DFT-LDA run on Hg6S2Se3Te in P3m1, +2% biaxial strain in the (0001) plane, other dimensions held finished: calculated band gap = 0.00 eV
r2SCAN meta-GGA run on cubic perovskite NiAgF3 in Pm-3m (remark: doubtful) finished: D(E) averaged from about 0.2 eV below to about 0.2 eV above E_F = 0.365 states/eV per atom, VRH shear modulus G = 29.38 GPa, isotropic Young's modulus in the Voigt–Reuss–Hill (VRH) scheme = 81.02 GPa, second-order elastic constant C11 = 170.2 GPa, second-order elastic constant C12 = 81.75 GPa, second-order elastic constant C44 = 22.22 GPa
PET-MAD-S 1.6 (machine-learned potential) run on Ti2NbN3 in C2/m finished: atomic volume = 9.9 Å³/atom
WC run on Hf2Ti2NbN5 in Cm, +2% uniaxial strain along [001] finished: D(E) averaged from about 0.2 eV below to about 0.2 eV above E_F = 0.321 states/eV per atom